First-principles data

| formula | symmetry | case | theory | remark | net spin moment [Bohr magnetons per atom] |
|---|---|---|---|---|---|
| MnK<sub>2</sub>I<sub>5</sub>Cl | I4mm | - | GGA-PBEsol | - | 0.34 |
| V<sub>2</sub>TiSe<sub>6</sub> | C2/m | - | rVV10 | - | 0.23 |
| AgCrTe2 | R-3m | (10-10) surface, 5.7 Å film | r²SCAN | - | 0.84 |
| Al<sub>6</sub>FeCr<sub>4</sub> | Immm | - | GGA-PBEsol | not the ground state | 0.97 |
| Mn2Co3Al | Cmmm | - | r²SCAN+rVV10 | - | 1.34 |
| FeScC<sub>2</sub> (100) surface | P4/nmm | 8.3 Å film | r²SCAN | - | 0.52 |
| MoBaF<sub>6</sub> (11-20) surface | R-3m | 7.5 Å film | HISS | - | 0.25 |
| Cr4Fe5 | I4/mmm | (110) surface, 11.8 Å film | r²SCAN | doubtful: the run may have ended in a false, metastable or unconverged electronic or spin state | 1.32 |
| MnFePdNi | P3m1 | (11-20) surface, 7.7 Å film | HSE | - | 2.01 |
| BiUTe (100) surface | P4/nmm | 6.5 Å film | r²SCAN | - | 0.81 |
| CoS2O6F2 | P-3 | sheet, 2 layers | HISS | - | 0.27 |
| Fe<sub>4</sub>YbGe<sub>2</sub> | P4<sub>2</sub>/mnm | - | BEEF-vdW | 4f moments left out | 0.66 |
| D019 PtCo<sub>3</sub> (0001) surface | P6<sub>3</sub>/mmc | 6.1 Å film | TASK | - | 1.56 |
| CeSI (001) surface | Pbca | 3.7 Å film | optPBE-vdW | - | 0.33 |
| Co5Pt6Cu | - | (010) film, about 11 Å thick ({110} on the underlying tetragonal axes) | r²SCAN | - | 1.07 |
| Fe4RuCoAl6 | Cmmm | - | r²SCAN+rVV10 | - | 0.33 |
| 2H-VSe<sub>2</sub> | - | - | HLE17 | - | 0.33 |
| CrSrBaO<sub>4</sub> | P2<sub>1</sub>/m | - | HISS | - | 0.29 |
| perovskite CrInO<sub>3</sub> (001) surface | - | 5.2 Å film | HSE | not the ground state | 0.60 |
| CrPd2Au6 | C2/m | (010) surface, 6.0 Å film | HSE | not the ground state | 0.51 |
| PdCo<sub>3</sub>Fe<sub>4</sub> (100) surface | I4/mmm | 9.6 Å film | GGA-PBEsol | - | 2.10 |
| NiO | I4/mmm | - | HSE | - | 1.00 |
| TbH2O2Cl | P21/m | - | HLE17 | not the ground state | 1.00 |
| Rh<sub>3</sub>Mn<sub>3</sub>LaP<sub>4</sub> | P-6m2 | - | GGA-PBEsol | - | 0.22 |